Simulation summary

1. GaCdAgTe3 (106) surface (I-42d): r2SCAN+rVV10 E_surf 0.42 J/m^2
2. Fe3Lu2O7 (10-10) surface (P63/mmc): r2SCAN E_surf 1.01 J/m^2
3. Sn2Pd2Ce (10-1) surface (P21/m): r2SCAN (remark: perhaps lowered by a distortion) E_surf 1.04 J/m^2
4. fcc scandium dihydride (331) surface: r2SCAN E_surf 1.22 J/m^2
5. SnAuMgLi (311) surface (F-43m): r2SCAN+rVV10 (remark: perhaps lowered by a distortion) E_surf 0.65 J/m^2
6. Bi5InHg2 (22-1) surface (Cm): r2SCAN+rVV10 E_surf 0.46 J/m^2
7. MnGa2F6 (Pnma), (010) surface: r2SCAN+U E_surf 0.40 J/m^2
8. Zr4HfC4 (001) surface (C2/m): r2SCAN E_surf 2.02 J/m^2
9. Ni4CaP3 (103) surface (P4/mmm), spin polarisation off: r2SCAN E_surf 1.10 J/m^2
10. phosphoryl dibromide fluoride (001) surface (Pnma): r2SCAN+rVV10 E_surf 0.11 J/m^2
11. NbTi2Si (110) surface (P42/n): r2SCAN E_surf 2.06 J/m^2
12. Ga3Fe2Mn4 (112) surface (I4/mmm): r2SCAN (remark: perhaps lowered by a distortion) E_surf 1.44 J/m^2
13. RuZnO4 (110) surface (Cmmm): r2SCAN E_surf 0.96 J/m^2
14. CoCrO4 (Cmcm), (112) surface: r2SCAN E_surf 0.48 J/m^2
15. FePd5As (P4/mmm), (001) surface: r2SCAN E_surf 1.33 J/m^2
16. aluminum selenide (130) surface (Cc): r2SCAN E_surf 0.49 J/m^2
17. orthorhombic erbium manganite (100) surface: r2SCAN E_surf 1.21 J/m^2
18. Be2TeSe (100) surface (P-4m2): r2SCAN E_surf 0.45 J/m^2
19. Au2Ag5Pd2 (001) surface (P-1): r2SCAN E_surf 1.01 J/m^2
20. Mn4Co5Ga (R-3m), (01-15) surface: r2SCAN E_surf 2.18 J/m^2
21. HgZn2Te2S (Cmc21), (110) surface: r2SCAN+rVV10 E_surf 0.34 J/m^2
22. Ni5O8 (0001) surface (R-3m): r2SCAN+U E_surf 1.01 J/m^2
23. Cd5Au2Sr (121) surface (Immm): r2SCAN E_surf 0.66 J/m^2
24. PdNa2Se2 (011) surface (Cmc21): r2SCAN+rVV10 (remark: may be polar) E_surf 0.57 J/m^2
25. Sc2CaF8 (103) surface (I-42m): r2SCAN E_surf 0.60 J/m^2
26. Ga2ZnSc3 (11-20) surface (P-3m1): r2SCAN E_surf 1.35 J/m^2
27. SnAuCu (112) surface (I4/mmm): r2SCAN E_surf 0.76 J/m^2
28. OsY3 (031) surface (Pnma): r2SCAN E_surf 1.07 J/m^2
29. Fe3Zr2Si (10-10) surface (P63/mmc): r2SCAN E_surf 2.39 J/m^2
30. GaTa5B2 (114) surface (I4/mcm): r2SCAN E_surf 2.99 J/m^2
31. Te2SeO7 (Pmn21), (120) surface: r2SCAN E_surf 0.30 J/m^2
32. phosphorus (20-1) surface (C2/m): r2SCAN+D4 (remark: perhaps lowered by a distortion) E_surf 0.13 J/m^2